DFT results

PBEsol run on ZrAsBr, 2D sheet, +2% biaxial strain in its plane finished: lowest optical phonon frequency at Γ (imaginary shown as negative) = 88.78 1/cm